{"compound": "gaseous PhNHMe", "system": "name: N-methylaniline", "method": "binary-encounter-Bethe (BEB) theory on G0W0 levels//ωB97X-D3(BJ)", "remark": "not checked against measurements", "electron-impact ionization rate coefficient (Maxwellian electrons, kT = 2 eV) [m³/s]": 9.1e-16, "electron-impact ionization rate coefficient (Maxwellian electrons, kT = 3 eV) [m³/s]": 5.6e-15, "electron-impact ionization rate coefficient (Maxwellian electrons, kT = 5 eV) [m³/s]": 3.1e-14, "electron-impact ionization rate coefficient (Maxwellian electrons, kT = 10 eV) [m³/s]": 1.5e-13}
{"compound": "gaseous CrS", "system": "name: chromium monosulfide", "method": "binary-encounter-Bethe (BEB) theory on Hartree-Fock orbitals with an ωB97M-V threshold", "remark": "not checked against measurements; its ionization threshold is unsure; spin-contaminated", "electron-impact ionization rate coefficient (Maxwellian electrons, kT = 2 eV) [m³/s]": 7.6e-16, "electron-impact ionization rate coefficient (Maxwellian electrons, kT = 3 eV) [m³/s]": 4.2e-15}
{"compound": "gaseous Mn(OH)(hfac)", "system": "name: (hexafluoroacetylacetonato)(hydroxo)manganese", "method": "binary-encounter-Bethe (BEB) theory on G0W0 levels//ωB97X-D3(BJ)", "remark": "not checked against measurements", "electron-impact ionization rate coefficient (Maxwellian electrons, kT = 2 eV) [m³/s]": 2.4e-16, "electron-impact ionization rate coefficient (Maxwellian electrons, kT = 3 eV) [m³/s]": 2.3e-15, "electron-impact ionization rate coefficient (Maxwellian electrons, kT = 5 eV) [m³/s]": 1.8e-14, "electron-impact ionization rate coefficient (Maxwellian electrons, kT = 10 eV) [m³/s]": 1.1e-13}
{"compound": "gaseous GaMe2(NH2)", "system": "name: amidodimethylgallium", "method": "binary-encounter-Bethe (BEB) theory on G0W0 levels//ωB97X-D3(BJ)", "remark": "not checked against measurements", "electron-impact ionization rate coefficient (Maxwellian electrons, kT = 2 eV) [m³/s]": 3.4e-16, "electron-impact ionization rate coefficient (Maxwellian electrons, kT = 3 eV) [m³/s]": 2.7e-15, "electron-impact ionization rate coefficient (Maxwellian electrons, kT = 5 eV) [m³/s]": 1.7e-14, "electron-impact ionization rate coefficient (Maxwellian electrons, kT = 10 eV) [m³/s]": 8.8e-14}
{"compound": "gaseous In(AsH3)", "system": "name: (arsine)indium", "method": "binary-encounter-Bethe (BEB) theory on G0W0 levels//ωB97X-D3(BJ)", "remark": "not checked against measurements", "electron-impact ionization rate coefficient (Maxwellian electrons, kT = 2 eV) [m³/s]": 3.4e-15, "electron-impact ionization rate coefficient (Maxwellian electrons, kT = 3 eV) [m³/s]": 1.2e-14, "electron-impact ionization rate coefficient (Maxwellian electrons, kT = 5 eV) [m³/s]": 3.9e-14, "electron-impact ionization rate coefficient (Maxwellian electrons, kT = 10 eV) [m³/s]": 1.2e-13}
{"compound": "gaseous NH2OH", "system": "name: hydroxylamine", "method": "binary-encounter-Bethe (BEB) theory on G0W0 levels//ωB97X-D3(BJ)", "remark": "not checked against measurements", "electron-impact ionization rate coefficient (Maxwellian electrons, kT = 2 eV) [m³/s]": 7.8e-17, "electron-impact ionization rate coefficient (Maxwellian electrons, kT = 3 eV) [m³/s]": 7.1e-16, "electron-impact ionization rate coefficient (Maxwellian electrons, kT = 5 eV) [m³/s]": 5e-15, "electron-impact ionization rate coefficient (Maxwellian electrons, kT = 10 eV) [m³/s]": 2.9e-14}
{"compound": "gaseous FeCp(CO)", "system": "name: carbonyl(cyclopentadienyl)iron", "method": "binary-encounter-Bethe (BEB) theory on Hartree-Fock orbitals with an ωB97M-V threshold", "remark": "not checked against measurements", "electron-impact ionization rate coefficient (Maxwellian electrons, kT = 2 eV) [m³/s]": 7.7e-16}
{"compound": "gaseous Al(iPr)Cl2", "system": "name: dichloro(isopropyl)aluminium", "method": "binary-encounter-Bethe (BEB) theory on G0W0 levels//ωB97X-D3(BJ)", "remark": "not checked against measurements", "electron-impact ionization rate coefficient (Maxwellian electrons, kT = 2 eV) [m³/s]": 3.2e-16, "electron-impact ionization rate coefficient (Maxwellian electrons, kT = 3 eV) [m³/s]": 3.1e-15, "electron-impact ionization rate coefficient (Maxwellian electrons, kT = 5 eV) [m³/s]": 2.3e-14, "electron-impact ionization rate coefficient (Maxwellian electrons, kT = 10 eV) [m³/s]": 1.3e-13}
{"compound": "gaseous AsH3", "system": "name: arsine", "method": "binary-encounter-Bethe (BEB) theory on G0W0 levels//ωB97X-D3(BJ)", "remark": "not checked against measurements", "electron-impact ionization rate coefficient (Maxwellian electrons, kT = 2 eV) [m³/s]": 1.7e-16, "electron-impact ionization rate coefficient (Maxwellian electrons, kT = 3 eV) [m³/s]": 1.4e-15, "electron-impact ionization rate coefficient (Maxwellian electrons, kT = 5 eV) [m³/s]": 9.2e-15, "electron-impact ionization rate coefficient (Maxwellian electrons, kT = 10 eV) [m³/s]": 4.5e-14}
{"compound": "gaseous P(vinyl)2", "system": "name: divinylphosphorus", "method": "binary-encounter-Bethe (BEB) theory on G0W0 levels//ωB97X-D3(BJ)", "remark": "not checked against measurements", "electron-impact ionization rate coefficient (Maxwellian electrons, kT = 2 eV) [m³/s]": 6.8e-16, "electron-impact ionization rate coefficient (Maxwellian electrons, kT = 3 eV) [m³/s]": 4.4e-15, "electron-impact ionization rate coefficient (Maxwellian electrons, kT = 5 eV) [m³/s]": 2.4e-14, "electron-impact ionization rate coefficient (Maxwellian electrons, kT = 10 eV) [m³/s]": 1.1e-13}
{"compound": "gaseous ZrCpMe", "system": "name: (cyclopentadienyl)(methyl)zirconium", "method": "binary-encounter-Bethe (BEB) theory on G0W0 levels//ωB97X-D3(BJ)", "remark": "not checked against measurements", "electron-impact ionization rate coefficient (Maxwellian electrons, kT = 2 eV) [m³/s]": 2.6e-15, "electron-impact ionization rate coefficient (Maxwellian electrons, kT = 3 eV) [m³/s]": 1.2e-14, "electron-impact ionization rate coefficient (Maxwellian electrons, kT = 5 eV) [m³/s]": 5.1e-14, "electron-impact ionization rate coefficient (Maxwellian electrons, kT = 10 eV) [m³/s]": 2e-13}
{"compound": "gaseous VO(OH)", "system": "name: hydroxooxovanadium", "method": "binary-encounter-Bethe (BEB) theory on Hartree-Fock orbitals with an ωB97M-V threshold", "remark": "not checked against measurements", "electron-impact ionization rate coefficient (Maxwellian electrons, kT = 2 eV) [m³/s]": 1.9e-16}
{"compound": "gaseous MoCl2(OMe)", "system": "name: dichloro(methoxo)molybdenum", "method": "binary-encounter-Bethe (BEB) theory on G0W0 levels//ωB97X-D3(BJ)", "remark": "not checked against measurements", "electron-impact ionization rate coefficient (Maxwellian electrons, kT = 2 eV) [m³/s]": 4.8e-16, "electron-impact ionization rate coefficient (Maxwellian electrons, kT = 3 eV) [m³/s]": 3.8e-15, "electron-impact ionization rate coefficient (Maxwellian electrons, kT = 5 eV) [m³/s]": 2.4e-14, "electron-impact ionization rate coefficient (Maxwellian electrons, kT = 10 eV) [m³/s]": 1.2e-13}
{"compound": "gaseous Rh(C2H4)", "system": "name: (ethylene)rhodium", "method": "binary-encounter-Bethe (BEB) theory on G0W0 levels//ωB97X-D3(BJ)", "remark": "not checked against measurements", "electron-impact ionization rate coefficient (Maxwellian electrons, kT = 2 eV) [m³/s]": 1.5e-15, "electron-impact ionization rate coefficient (Maxwellian electrons, kT = 3 eV) [m³/s]": 7.9e-15, "electron-impact ionization rate coefficient (Maxwellian electrons, kT = 5 eV) [m³/s]": 3.5e-14, "electron-impact ionization rate coefficient (Maxwellian electrons, kT = 10 eV) [m³/s]": 1.3e-13}
{"compound": "gaseous Si(tBu)Cl2", "system": "name: (tert-butyl)dichlorosilicon", "method": "binary-encounter-Bethe (BEB) theory on G0W0 levels//ωB97X-D3(BJ)", "remark": "not checked against measurements", "electron-impact ionization rate coefficient (Maxwellian electrons, kT = 2 eV) [m³/s]": 5e-16, "electron-impact ionization rate coefficient (Maxwellian electrons, kT = 3 eV) [m³/s]": 4.2e-15, "electron-impact ionization rate coefficient (Maxwellian electrons, kT = 5 eV) [m³/s]": 2.9e-14, "electron-impact ionization rate coefficient (Maxwellian electrons, kT = 10 eV) [m³/s]": 1.5e-13}
{"compound": "gaseous SiHBr2I", "system": "name: dibromoiodosilane", "method": "binary-encounter-Bethe (BEB) theory on G0W0 levels//ωB97X-D3(BJ)", "remark": "not checked against measurements", "electron-impact ionization rate coefficient (Maxwellian electrons, kT = 2 eV) [m³/s]": 5.8e-16, "electron-impact ionization rate coefficient (Maxwellian electrons, kT = 3 eV) [m³/s]": 4.8e-15, "electron-impact ionization rate coefficient (Maxwellian electrons, kT = 5 eV) [m³/s]": 3e-14, "electron-impact ionization rate coefficient (Maxwellian electrons, kT = 10 eV) [m³/s]": 1.4e-13}